compound; space group; case; functional; spin population summed over all Hf atoms [electrons]; spin population summed over all O atoms [electrons]; spin population summed over all Tc atoms [electrons]
monoclinic HfO2; P21/c; Tc on Hf's site, charge -2, spin 1/2, about C1 symmetry; r2SCAN on HSE06 geometries; -0.02; 0.13; 0.89